{"formula": "La3Ni3Si", "sg": "C2/m", "xc": "DFT (r2SCAN)", "average Bader volume per La atom [Å³]": 24.6, "average Bader volume per Ni atom [Å³]": 20.4, "average Bader volume per Si atom [Å³]": 18.6}
{"formula": "Na3Dy2AcTe6", "sg": "C2/m", "xc": "r2SCAN+rVV10", "hole mass 3° off the a-axis [m_0]": 0.63, "m*_h,b [m_0]": 0.69, "hole eff. mass (3° from ab-plane normal) [m_0]": 1.2}
{"formula": "GaF2", "sg": "C2/c", "xc": "hybrid DFT (HSE06)", "theoretical minimum vertical gap between the valence and conduction bands [eV]": 3.67, "theoretical band gap with SOC [eV]": 3.67}
{"formula": "InMg₃", "sg": "P6₃/mmc, #194", "xc": "DFT (r2SCAN)", "atomic volume [A^3/atom]": 22.2}
{"formula": "MgNiIr2", "sg": "Cm", "xc": "DFT (r2SCAN)", "N(E_F) [per eV per atom]": 0.60}
{"formula": "Nb4Ge2CN", "sg": "P-3m1", "xc": "DFT (r2SCAN)", "optical absorption per unit volume of a small spherical particle in water between 400 and 700 nm [μm²/μm³]": 13, "optical absorption per unit volume of a small spherical particle in water between 700 and 1350 nm [μm²/μm³]": 3.7}
{"formula": "SnPd₆TeS", "sg": "I4mm, #107", "xc": "DFT (r2SCAN)", "worst-axis resistivity scaling figure of merit ρ_0 × λ [×10⁻¹⁶ Ω m²]": 39.9}
{"formula": "Nd2NCl3", "sg": "Pbcn", "xc": "r2SCAN shifted to the HSE06 gap", "zero-frequency electronic refractive index": 2.02, "optical permittivity ε_opt": 4.09, "real refractive index (589 nm)": 2.08, "optical birefringence (λ → ∞)": 0.056, "birefringence value (Δn) at λ = 589 nm": 0.067, "Abbe's number": 25}
{"formula": "Zn₁₅Au₂La₂", "sg": "R3̄m, #166", "xc": "DFT (r2SCAN)", "CIE 1976 lightness": 85, "color coordinate a*": -1, "CIELAB b*": 1, "C*_ab": 2}
{"formula": "Ag9AlS6", "sg": "P1", "xc": "DFT (r2SCAN)", "elastic stiffness C44 [GPa]": 8.9, "elastic stiffness C55 [GPa]": 10.6, "elastic stiffness C66 [GPa]": 13.2, "elastic stiffness C14 [GPa]": -0.1, "elastic stiffness C15 [GPa]": 1.0, "elastic stiffness C16 [GPa]": 1.1}
{"formula": "C₈H₄Cl₁₂CuN₆", "sg": "P1̄, #2", "xc": "r2SCAN+rVV10 shifted to the HSE06 gap", "E_onset (direct absorption, α = 1/μm) [eV]": 4.06, "theoretical absorption onset relative to the band gap [eV]": 0.22, "E_onset (direct absorption, α = 10/μm) [eV]": 4.85, "absorption coefficient at 589 nm from direct transitions [per μm]": 0.00, "theoretical maximum power conversion efficiency of a 0.5 μm thick solar cell from direct absorption [%]": 0.0}
{"formula": "Pd₃V", "sg": "Pm3̄m, #221", "xc": "DFT (r2SCAN)", "intraband plasma frequency [eV]": 3.67, "rms electron group velocity at E_F [×10⁵ m/s]": 2.76, "ρ_0 × λ [×10⁻¹⁶ Ω m²]": 11.2}
{"formula": "Ru₄Mg₁₇Ce₂", "sg": "I4̄2m, #121", "xc": "DFT (r2SCAN)", "worst-axis resistivity scaling figure of merit ρ_0 × λ [×10⁻¹⁶ Ω m²]": 36.6}
{"formula": "TaSrBaN₃", "sg": "C2/c, #15", "xc": "r2SCAN shifted to the HSE06 gap", "zero-frequency electronic refractive index": 2.49, "optical permittivity ε_opt": 6.19, "real refractive index (589 nm)": 2.67, "optical birefringence (λ → ∞)": 0.165, "birefringence value (Δn) at λ = 589 nm": 0.235, "E_onset (direct absorption, α = 1/μm) [eV]": 2.87}
{"formula": "CuPt₅Pd₆", "sg": "Cmmm, #65", "xc": "DFT (r2SCAN)", "bare conduction-electron plasma energy E_p [eV]": 4.84, "minimum unscreened ħω_p over polarizations [eV]": 4.25, "quasi-static Q_LSPR (−ε_1/ε_2) at 633 nm": 1.1, "solar absorptance at zero transmittance [%]": 22, "daylight transmittance of a 10 nm film [%]": 20, "hyperbolic window width [eV]": 0.00}
{"formula": "Hg₂Rb₂Te₂S", "sg": "C2/m, #12", "xc": "r2SCAN+rVV10", "principal component of the electric field gradient at the sulfur site [×10²¹ V/m²]": 19.3, "asymmetry parameter of the electric field gradient at S": 0.06, "absolute value of the nuclear quadrupole coupling constant of sulfur [MHz]": 32.3, "maximum sulfur nuclear quadrupole resonance (NQR) frequency [MHz]": 16.2}
{"formula": "MgV2O4", "sg": "P1", "xc": "r2SCAN+U", "electron effective mass at 4° from the b axis [m_0]": 7.3, "electron effective mass at 10° from the normal to the bc plane [m_0]": 33}
{"formula": "La₂SiO₄I₂", "sg": "P1̄, #2", "xc": "r2SCAN + spin-orbit coupling", "spin splitting of the valence band [meV]": 0.00, "linear spin-splitting coefficient for holes [eV Å]": 0.00, "spin splitting Δ_CB [meV]": 0.00, "conduction-band spin-splitting constant α [eV Å]": 0.00}
{"formula": "PuK₂CsO₅", "sg": "Immm, #71", "xc": "r2SCAN+U", "5f orbital population per Pu atom (occupied states)": 4.8, "DOS-weighted average of E − E_VBM over occupied Pu 5f states [eV]": -1.78, "2p orbital population per O atom (occupied states)": 4.6, "DOS-weighted average of E − E_VBM over occupied O 2p states [eV]": -1.89}
{"formula": "CuFe₃Zr₃Ge₂", "sg": "P6̄2m, #189", "xc": "DFT (r2SCAN)", "4d orbital population per Zr atom (occupied states)": 3.2, "occupied Zr 4d band center relative to the Fermi level [eV]": -2.24, "3d orbital population per Fe atom (occupied states)": 6.6, "occupied Fe 3d band center relative to the Fermi level [eV]": -2.86, "3d orbital population per Cu atom (occupied states)": 9.6, "occupied Cu 3d band center relative to the Fermi level [eV]": -3.62}
{"formula": "LaY11", "sg": "P6/mmm", "xc": "DFT (r2SCAN)", "atomic volume [A^3/atom]": 34.0}
{"formula": "Pt₂NiSc", "sg": "I4/mmm, #139", "xc": "DFT (r2SCAN)", "ε_2 at 0.5 eV excluding the intraband (Drude) term": 31, "ε_2 at 0.75 eV excluding the intraband (Drude) term": 26, "ε_2 at 1 eV excluding the intraband (Drude) term": 25, "ε_2 at 1.25 eV excluding the intraband (Drude) term": 27, "ε_2 at 1.5 eV excluding the intraband (Drude) term": 29, "ε_2 at 2 eV excluding the intraband (Drude) term": 23}
{"formula": "CrLaO₃", "sg": "Imma, #74", "expt.": "CrLaO3 (Pnma): density 6770 kg/m³, or 6.77 g/cm³ (298 K, from lattice constants)", "xc": "r2SCAN+U", "E_hull [meV/atom]": 0.0, "crystal density [g/cm³]": 6.75}
{"formula": "W₂Te₃Se", "sg": "P6̄m2, #187", "xc": "r2SCAN+rVV10 shifted to the HSE06 gap", "ordinary index n_o at 589 nm (E ⊥ c)": 4.58, "RI at 589 nm (along c)": 3.75}
{"formula": "Co₃Cs₂S₄", "sg": "Ibam, #72", "xc": "DFT (r2SCAN)", "valence-band separation E_v1 − E_v2 within the VBM spin channel [eV]": 0.07}
{"formula": "WPaRbO₆", "sg": "Imma, #74", "xc": "DFT (r2SCAN)", "formation energy from the elements [eV/atom]": -2.90}
{"formula": "Fe4Rh3Pt2", "sg": "C2/m", "xc": "DFT (r2SCAN)", "elastic stiffness C44 [GPa]": 99.0, "elastic stiffness C55 [GPa]": 57.2, "elastic stiffness C66 [GPa]": 108, "elastic stiffness C15 [GPa]": 38.7, "elastic stiffness C25 [GPa]": -23.3, "elastic stiffness C35 [GPa]": -28.1}
{"formula": "CoNi2Cu", "sg": "P4/mmm", "xc": "DFT (r2SCAN)", "optical absorption per unit volume of a small spherical particle in water between 400 and 700 nm [μm²/μm³]": 15, "optical absorption per unit volume of a small spherical particle in water between 700 and 1350 nm [μm²/μm³]": 3.2}
{"formula": "C₉H₁₇NO₂", "sg": "P1̄, #2", "xc": "r2SCAN+rVV10", "2p orbital population per N atom (occupied states)": 4.0, "DOS-weighted average of E − E_VBM over occupied N 2p states [eV]": -6.89}
{"formula": "RhNi₂Ag₃O₆", "sg": "C2/m, #12", "xc": "r2SCAN+U", "average Bader volume per Ag atom [Å³]": 17.9, "average Bader volume per Ni atom [Å³]": 8.2, "average Bader volume per Rh atom [Å³]": 10.7, "average Bader volume per O atom [Å³]": 10.7}
{"formula": "Sn₂NiY", "sg": "Immm, #71", "xc": "DFT (r2SCAN)", "worst-axis resistivity scaling figure of merit ρ_0 × λ [×10⁻¹⁶ Ω m²]": 31.7}
{"formula": "Sr3Mg2Ag7", "sg": "R-3m", "xc": "DFT (r2SCAN)", "4d orbital population per Ag atom (occupied states)": 9.9, "occupied Ag 4d band center relative to the Fermi level [eV]": -4.96}